An O atom (bonded to 2 In and 2 Zn; 2.70 Å from the defect) at an O vacancy (charge +2; the missing O was bonded to 2 In and 1 Zn; nearest metals Zn at 2.0 Å, In at 2.1 Å, In at 2.3 Å, Zn at 2.7 Å and Zn at 3.1 Å) in amorphous InGaZnO4 was studied in DFT (r2SCAN) (remark: such values missed their lab check; a learned potential made the glass), where its ¹⁷O NMR quadrupolar coupling parameter C_Q equals -2.69 MHz and its asymmetry parameter η of the electric field gradient tensor equals 0.43.